LaYO2(O2) in Cm
functional: r2SCAN
BTE-calculated LTC along the a axis at 300 K using r2SCAN: 9.21 W/m·K
BTE-calculated b-direction phonon thermal conductivity κ_ph at 300 K in r2SCAN: 9.20 W/m·K
c-axis phonon thermal conductivity κ_ph at T = 300 K (Boltzmann transport equation, r²SCAN meta-GGA): 6.95 W/m·K
r2SCAN BTE mean free path Λ_50 at 50% thermal conductivity accumulation at 300 K: 33.4 nm
r2SCAN-BTE orientationally averaged lattice thermal conductivity at 300 K in the isotopically pure limit: 8.50 W/m·K
four-phonon (4ph) share of scattering among the phonons responsible for heat transport at 300 K from the Peierls–Boltzmann equation in r2SCAN: 4.4 %

ordered Ge0.75Si0.25 in P3m1
functional: HSE06
V/N: 22.1 Å³ per atom

beta-SeO2 in Pmc21
functional: HSE06
calculated E_g: 5.20 eV

CaPbZr2O6 in Pmc21, temperature: 300
functional: r2SCAN
c-axis phonon thermal conductivity κ_ph at T = 300 K (Boltzmann transport equation, r²SCAN meta-GGA): 1.52 W/m·K